DFT results

Task: estimate the GGA-PBEsol result for AgNiPd6 (P4/mmm) (+0.5% [001] uniaxial strain) (remark: doubtful: differences from other cells or methods may come from unequal k-meshes, smearings or other settings).
Answer: magnetocrystalline anisotropy energy E_MCA (positive favors an easy axis) -0.018 meV atom⁻¹ and MCA energy density (+ easy axis, − easy plane) -0.205 MJ/m³

Q: What does PET-OMAD-S (machine-learned potential) give for C2NbTa (Cm)?
A: The incompressibility is 291 GPa.

Task: estimate the HISS result for F6KSb (R-3) (remark: without LO-TO splitting).
Answer: highest Γ-point phonon frequency 671 cm⁻¹

Q: What does r²SCAN give for Fe6AlSn (P4/mmm)?
A: The magnetic moment per atom is 1.79 μB/atom.

Task: estimate the GGA-PBEsol result for OSc3 (P6322) (biaxially strained by +1.5% in the (0001) plane).
Answer: DOS near EF (about ±0.2 eV) 1.398 states/eV per atom, elastic strain energy 4.076 meV atom⁻¹ and average in-plane normal stress (+ tensile, − compressive) 2.735 GPa

Q: What does r²SCAN give for CCr2Sc2Si2 (C2/m) (pressure: 8 GPa)?
A: The lattice constant a is 10.16 Å, the unit cell dimension b is 3.431 Å, the cell length c is 6.591 Å, the calculated density is 4.584 g/cm3, the average nearest-neighbour interatomic distance is 2.131 Å and the shortest Cr nearest-neighbour distance is 1.857 Å.

Q: What does r²SCAN give for HfO2 (Pa-3) (in the unit cell of PtO2)?
A: The theoretical energy band gap is 4.69 eV.
In the lab, unstrained HfO2 (phase not stated) shows a band gap of 5.78 eV.

Task: estimate the rVV10 result for AgBr6CuIr (R3) (biaxially strained by +1.2% in the (0001) plane).
Answer: volume 25.9 Å3/atom